First-principles data

- Tc2Cs5N6 (C2/c, No. 15): DFT-HSE06 theoretical energy band gap 1.43 eV
- NbRhZn2 (Pmmn): DFT-r2SCAN principal EFG component V_zz at the Zn site 3.37 ×10²¹ V/m², asymmetry parameter of the electric field gradient at Zn 0.75, Zn NQCC (absolute value) 9.93 MHz, highest zero-field quadrupole resonance frequency of the Zn nuclei 2.74 MHz
- Hf4GeC2S (P-6m2, No. 187): DFT-r2SCAN (remark: metallic, and in good metals electrons carry most of the heat) electronic thermal conductivity LσT at 300 K (Wiedemann–Franz) 18 W/mK, B/G ratio 1.45, longitudinal acoustic velocity 5.37 km/s, transverse elastic wave velocity v_t 3.22 km/s, mean acoustic wave velocity 3.56 km/s, T_D 426 K, glass limit of κ_lat 1.1 W/mK
- VTa2Sb (Ama2, No. 40): DFT-r2SCAN C44 139 GPa, C55 64.0 GPa, C66 66.8 GPa
- Cs3CdNO3I4 (Pnma, No. 62): r2SCAN+rVV10 formation energy per atom -1.27 eV per atom
- Sc2Fe3Al (P63/mmc): DFT-r2SCAN mean Bader effective charge Q_B of Sc 1.43 e, mean Bader effective charge Q_B of Fe -1.06 e, mean Bader effective charge Q_B of Al 0.32 e
- Al2CTe (I-42d, No. 122): DFT-r2SCAN m_e* (DOS) 0.32 m_e, N_C (300 K) 4.6e+18 per cm³, energy of the next conduction band above the lowest one 1.03 eV, m_h 0.77 m_e, effective hole mass for density of states calculations 2.4 m_e, valence-band effective DOS at 300 K 9.1e+19 per cm³
- Sn2AgLa (Cmcm, No. 63): DFT-r2SCAN n(Sn 5s) per atom summed over filled states 1.4, centroid of the occupied Sn 5s PDOS (E_F = 0) -8.06 eV, n(Sn 5p) per atom summed over filled states 2.9, centroid of the occupied Sn 5p PDOS (E_F = 0) -3.15 eV